Computed values

According to r2SCAN with semicore states, an O atom (bonded to 2 Ga and 1 Zn at 1.81 to 2.05 Å) in amorphous Ga-Zn oxide (Ga:Zn = 2:1) (defect-free, quenched sample 6) (remark: such values missed their lab check; a learned potential made the glass) has a nuclear quadrupole coupling constant C_Q of ¹⁷O of 4.35 MHz.
At the r2SCAN+rVV10//rev-vdW-DF2 level, SiBr<sub>2</sub>N(CH<sub>3</sub>)<sub>2</sub>* on TiSi<sub>2</sub>(131) (C54 phase, Si/Ti termination, cell with a < b < c) (remark: the same calculation in rev-vdW-DF2 missed its lab check; a bond is so stretched that an adsorbate may be little more than its pieces; some starts fell apart, so it may be short-lived) shows an E<sub>form</sub> relative to CH<sub>4</sub>, NH<sub>3</sub>, SiH<sub>4</sub>, HBr and H<sub>2</sub> gases of -2.40 eV.
According to harmonic transition-state theory on RPBE//rev-vdW-DF2, the surface reaction O<sub>2</sub>(ad) → 2 O(ad) on Ir(111) with coadsorbed CO (7.8 nm⁻²) (1.03 nm² cell) (remark: any barrier to entering the layer is left out) has a log10 of the reactive sticking coefficient at 300 °C, neglecting site blocking by the layer of -3.6.
At the r2SCAN molecular dynamics level, the recoil ejection of HCl from the surface of rearranged form of bare monoclinic HfO2(001), then modified (added HCl: 8.5 per nm²) (kick along the outward normal to the group HCl as a whole, which has no covalent bonds to the surface and whose Cl is outermost, 1.06 nm² cell at 0 K, one trajectory after a recoil of 0.1816 eV) shows a greatest atomic displacement in the substrate at the instant the recoiling HCl escapes of 0.10 Å.
According to r²SCAN, Ru (space group Fm-3m, no. 225) (in uniaxial strain normal to (100), lateral lattice held) (remark: run without spin, though a magnetic state lies lower at the highest stress; past the first instability in r2SCAN) has an in-plane normal stress component parallel to [010] at the stress maximum (positive if tensile) of 28.0 GPa, an in-plane normal stress σ ⊥ [010] at σ<sub>max</sub> (+ for tension) of 28.0 GPa, a smallest ruthenium–ruthenium separation at maximum stress between atoms that were neighbours at zero strain of 2.68 Å and a maximum Ru-Ru distance at maximum stress among pairs that are neighbors at zero strain of 3.06 Å.
At the r²SCAN level, the recoil ejection of Ga from the surface of clean GaN(10-10) (kick along the outward normal to the Ga atom, which has 3 Ga-N bonds to the surface and lies 0.26 Å below the highest atom, 0.99 nm² cell at 0 K) (remark: not checked against measurements) shows an energy to remove a neutral Ga atom to infinity without relaxation of 8.93 eV.
At the B3LYP-D4/C-PCM level, the first transition state (TS1) along the pathway by which HF breaks the Ta–O bond of TaO(OH)<sub>2</sub>-OTaO(OH)<sub>2</sub> (a cluster representing Ta<sub>2</sub>O<sub>5</sub>) in water (2 further explicit waters, etchant at 1 mol/L, a path on which the metal first binds the new group; at this point: Ta-F forms and H transfer) shows a Ta-O bond distance (bond to the leaving group) of 1.917 Å, an imaginary frequency magnitude of 136 1/cm, a Ta-F distance (forming bond) of 2.791 Å and a bond angle between the attacking and departing groups of 73 degrees.
At the rev-vdW-DF2 level, the band of the Si-O stretch of OH bonded to Si (mixed with the bend of OH bonded to Si; motion of the slab's own bonds; the lower in wavenumber of 2 such; one mode per cell) at the reacting site before the step Zr-O-H* + Hf(NMe2)4 → Zr-O-Hf(NMe2)3* + HNMe2 (earlier: ZrCl4 binds at O-H and loses Cl as HCl, then H2O replaces the grafted group's Cl with OH, releasing HCl (three times)) on α-cristobalite SiO2(101) with 4.9 single silanols per nm² (1.6 nm² cell) (remark: not checked against measurements) shows a surface-normal component of the infrared intensity per cell of 49 km/mol.
At the r2SCAN+rVV10//rev-vdW-DF2 level, Ni(CH<sub>2</sub>CHCH<sub>2</sub>)<sub>2</sub>* dissociation to Ni(CH<sub>2</sub>CHCH<sub>2</sub>)(CH<sub>2</sub>CHCH)* + H* on the (100) face of Ni-terminated δ-Ni<sub>2</sub>Si, axes chosen so that b < a < c, carrying 4.8 I per nm² (1.05 nm² cell) (remark: the same calculation in rev-vdW-DF2 missed its lab check on clean surfaces' barriers) shows a saddle-point energy with respect to the gaseous reactant of -0.46 eV.
At the PBE0-D3(BJ)/SMD//B3LYP-D4 level, the aqueous cleavage of the Ge-O bond of Ge(GeH3)(OH)2-OGeH3 (a cluster model of germanium's native oxide) by acid hydrolysis with H3O⁺ (3 further explicit waters, etchant at 1 mol/L, associative path) (remark: this method missed its lab check; the change with temperature is unreliable; probably too high, as the hydronium must stay beside the bond) shows a log₁₀(k<sub>TST</sub>/s⁻¹) per bond (80 °C, [etchant] = 1 M) of 4.7 and a log₁₀(k<sub>TST</sub>/s⁻¹) per bond (160 °C, [etchant] = 1 M) of 4.3.
According to ωB97M-V/SMD//B3LYP-D4, the first Si-N cleavage intermediate (silicon nitride cluster model Si(NHSiH<sub>3</sub>)(NH<sub>2</sub>)<sub>2</sub>-NHSiH<sub>3</sub>, etching species H<sub>2</sub>PO<sub>4</sub>⁻, aqueous) (3 further explicit waters, etchant at 1 mol/L, associative path; at this point: adduct) has a Wiberg bond index of the Si–N bond to the leaving group of 0.72, an intrinsic atomic orbital (IAO) charge on the Si center of 1.71 e, a leaving N atom charge (IAO) of -1.16 e and a WBI(Si–O, new bond) of 0.51.
According to r2SCAN+rVV10, the band of the umbrella of SiH3 bonded to O (mixed with the antisymmetric deformation of SiH3 bonded to O; one mode per cell) at the reacting site after the step O-H* + SiH3(NiPr2) → O-SiH3* + HNiPr2 on amorphous InGaZnO4 with 6.9 OH per nm² (1.2 nm² cell) (remark: not checked against measurements; one small patch, and a learned potential made the glass; the product may have lower forms) has a surface-normal component of the infrared intensity per cell of 17 km/mol.